Calculations on a substitutional Te impurity in trigonal Se in P3_221 (5.56% Te-doped) with LDA yield a calculated electronic gap between occupied and empty levels of 0.038 eV.

Calculations on O substituting for F in cubic perovskite KNiF3 in Pm-3m (16.7% O) with PBE+U (remark: not the ground state) yield a calculated electronic gap between occupied and empty levels of 0.000 eV.

Calculations on the neutral Sb vacancy (site 3 of 5) in Ga6AsSb5 in P3m1 (36-atom supercell) with LDA yield a calculated electronic gap between occupied and empty levels of 0.000 eV.

Calculations on Ti substituting for Al (next to 2 Br, 1 Cl and 1 P) in Al2PCl2Br in P2/m (1 in 8) with r²SCAN+D3(BJ) yield a calculated electronic gap between occupied and empty levels of 0.761 eV.

Calculations on the neutral Si vacancy (site 5 of 7) in GeSi7 in Pm (32-atom supercell) with AM05 yield a calculated electronic gap between occupied and empty levels of 0.000 eV.

With GGA-PBE, we obtain for the neutral Mo vacancy in hexagonal MoTe2 (24-atom supercell) a calculated electronic gap between occupied and empty levels of 0.000 eV.

With HSE06@PBE, we obtain for a substitutional Si impurity at the Sb site in CdSbS2Br in C2/m (25% Si-doped) a calculated electronic gap between occupied and empty levels of 0.988 eV, a total spin magnetic moment of the cell of 1 μB and a maximum site-projected spin moment of 0.239 μB.

Calculations on a neutral B antisite on the As site in cubic BAs in F-43m (32-atom supercell) with GGA-PBE yield a calculated electronic gap between occupied and empty levels of 0.000 eV.

With LAK, we obtain for a neutral Al antisite on the As site (next to 4 In) in In2GaAl2As5 in Cm (30-atom supercell) a calculated electronic gap between occupied and empty levels of 0.000 eV.

Calculations on VSn4S5Se5 in Cm with PBE+D3(BJ) yield a calculated electronic gap between occupied and empty levels of 0.033 eV.

With r²SCAN, we obtain for TaNbP2 in Imm2 a calculated electronic gap between occupied and empty levels of 0.000 eV.

Calculations on Br substituting for S (site 2 of 3) in ZrTi2S6 in P-3m1 (16.7% Br) with LDA yield a calculated electronic gap between occupied and empty levels of 0.000 eV.

Calculations on a substitutional S impurity at the N site (next to 1 Al and 5 Sc) in Sc3AlN4 in Cmmm (substitution level 1/16) with GGA-PBEsol yield a calculated electronic gap between occupied and empty levels of 0.000 eV.

With LDA, we obtain for In3Al2P2As3 in Cm a calculated electronic gap between occupied and empty levels of 0.146 eV.

With LDA, we obtain for Sc2Te3 in R-3m a calculated electronic gap between occupied and empty levels of 0.135 eV.

Calculations on Ga3NP2 in P3m1 with GGA-PBE yield a calculated electronic gap between occupied and empty levels of 0.000 eV.

Calculations on a substitutional Si impurity at the P site in TlAlPAs in Pmm2 (substitution level 1/8) with optB88-vdW yield a calculated electronic gap between occupied and empty levels of 0.000 eV.

Calculations on a substitutional Sb impurity at the Si site (site 2 of 4) in SnSi4C5 in R3m (substitution level 1/12) with GGA-PBE yield a calculated electronic gap between occupied and empty levels of 0.000 eV.

With rev-vdW-DF2, we obtain for V substituting for Sn in SnZrS2Se2 in P3m1 (1 in 4) (remark: doubtful: the moment doesn't fit the electron count, so bands are partly filled on this k-mesh) a calculated electronic gap between occupied and empty levels of 0.000 eV.

Calculations on the neutral Sn vacancy (site 2 of 2) in SnSi2 in P3m1 (24-atom supercell) with GGA-PBE yield a calculated electronic gap between occupied and empty levels of 0.000 eV.

Calculations on Cd substituting for Ga in In2GaAlN4 in I-4 (1 in 4) with HSE06+D4 yield a calculated electronic gap between occupied and empty levels of 0.000 eV and a maximum site-projected spin moment of 0.200 μB.

With LDA, we obtain for a substitutional N impurity at the O site (4-fold site) in H2FeSO5 in C2/c (substitution level 1/20) a calculated electronic gap between occupied and empty levels of 0.000 eV.

With r²SCANh, we obtain for a substitutional N impurity at the O site (site 2 of 6) in TaNbO5 in P2/m (substitution level 1/20) a calculated electronic gap between occupied and empty levels of 2.558 eV, a total spin magnetic moment of the cell of 1 μB and a maximum site-projected spin moment of 0.638 μB.

Calculations on a substitutional P impurity at the S site (site 2 of 4) in WSSe in P3m1 (substitution level 1/12) with r²SCAN+D3(BJ) yield a calculated electronic gap between occupied and empty levels of 0.000 eV.